Calculated properties

Within PET-OMat-S (machine-learned potential), HfTi3Cr3N7 in R3m is found to have a ΔEf of -1.20 eV atom⁻¹. Within r2SCAN+SOC, a (1 0 0) slab of Pt8Ge in I4/mmm (slab thickness = 8.3 Å) is found to have a theoretical Eg of 0.00 eV. Within r2SCAN meta-GGA, Zn_Cu (site 1 of 4) in Pt5Cu4 in P1 (substituted fraction x = 1/16) is found to have a substitution energy E_sub of -0.79 eV. A (1 1 0) slab of Sc5ZrIn4 in P4/mmm (slab thickness = 9.3 Å) was studied in DFT-LDA (remark: doubtful: the cells may differ in a second way, such as a distortion that only some of them made, so their differences needn't come from the stated change), where its density of states within about 0.2 eV of the Fermi energy equals 0.923 states/eV per atom. Within r2SCAN meta-GGA, Sr2Ni6Sn in C2/m is found to have a ΔEf of 0.02 eV atom⁻¹. VReCoPt in P2/m was studied in r2SCAN meta-GGA, where its density of states within about 0.4 eV of the Fermi energy equals 0.719 states/eV per atom, its shear modulus (VRH average) equals 160.0 GPa, its E_Hill equals 407.7 GPa, its Poisson's ratio from the Hill-averaged bulk and shear moduli equals 0.274, its speed of sound (longitudinal, polycrystalline) equals 5.745 km/s and its polycrystalline transverse sound velocity equals 3.205 km/s. Within r2SCAN+rVV10, YTaO4 in I41/amd (remark: doubtful) is found to have a hole eff. mass (directional harmonic avg.) of 5.028 m₀. Within DFT (PBEsol), a (1 0 0) slab of Cs3TaO4 in I-42m (slab thickness = 9.2 Å) is found to have a surface formation energy of 0.33 J/m². Within HSE12s, In_Ga in Mg2Zn3Ga4 in Fmmm (substituted fraction x = 1/16) is found to have a density of states within about 0.4 eV of the Fermi energy of 0.318 states/eV per atom. Zn substituting for In (site 4 of 5) in In5Ga2As7 in Cm (1 in 15) was studied in vdW-DF3-opt2 (remark: doubtful: it includes the strain energy of another functional's geometry), where its substitution energy E_sub equals 0.39 eV. Within HSE06 hybrid DFT, a thin film exposing the (110) face of CrMnAl2 (thickness ≈ 10 Å) is found to have a density of states within about 0.2 eV of the Fermi energy of 0.326 states/eV per atom. Cd9SnSe8 in Cm (near configuration) was studied in SOGGA (remark: doubtful: it includes the strain energy of another functional's geometry), where its E_int of the pair (< 0 for attraction) equals -1.738 eV. A (1 0 0) slab of Y2AuSi2 in P4/mbm (slab thickness = 10.2 Å) was studied in r2SCAN meta-GGA, where its workfunction equals 3.04 eV. Within SevenNet-l3i5 (machine-learned potential), Na substituting for Pt in CoPt3 in Pm-3m (1 in 24) is found to have a substitution energy E_sub of 0.63 eV. Within BEEF-vdW, Ti_Ta (next to 5 Si, 2 Ta and 8 V) in Ta3NbV6Si6 in Amm2 (substituted fraction x = 1/6) is found to have a density of states within about 0.4 eV of the Fermi energy of 0.687 states/eV per atom. Within r2SCAN+SOC, Cd_Au in Ni2AuSn4 in R-3m (substituted fraction x = 1/4) (remark: doubtful: it includes the strain energy of another functional's geometry) is found to have a substitution energy E_sub of 0.65 eV. A (10-10) slab of ZnBi2O6 in P-31m (slab thickness = 9.5 Å) was studied in HSE06 hybrid DFT, where its electron affinity χ equals 6.17 eV. RbK4F5 in C2/m was studied in HSE06 hybrid DFT, where its lattice parameter a equals 12.75 Å, its b-axis length equals 3.841 Å, its lattice parameter c equals 9.424 Å, its mass density equals 2.785 g/cm³, its average distance from each atom to its closest neighbor equals 2.673 Å and its angle β between the conventional lattice vectors a and c equals 119.5 deg. A thin film exposing the (110) face of Mg3Zn2In (≈9-Å-thick layer, indices in the ordered crystal's lattice basis) was studied in WC (remark: doubtful), where its density of states within about 0.2 eV of the Fermi energy equals 0.473 states/eV per atom. Within DFT (PBEsol), Sc2NiIn2Sn4 in Cmmm is found to have a B0 of 76 GPa. A neutral Ti vacancy in Sc3TiIr4 in P4/mmm (32-atom cell) was studied in DFT (PBEsol), where its density of states within about 0.4 eV of the Fermi energy equals 0.348 states/eV per atom. Within HSE06 hybrid DFT, a (1 1 0) slab of AuAgIn in I4mm (slab thickness = 6.7 Å) (remark: doubtful) is found to have a workfunction of 4.23 eV. ScAg3Zn8 in P3m1 was studied in r2SCAN meta-GGA (remark: doubtful: the k-mesh, or the interpolation on it, may be too coarse), where its lattice parameter a equals 5.044 Å and its lattice parameter c equals 8.398 Å. A (11-20) slab of HfTiV2N4 in R3m (slab thickness = 7.5 Å) was studied in r2SCAN+SOC, where its density of states within about 0.2 eV of the Fermi energy equals 0.487 states/eV per atom.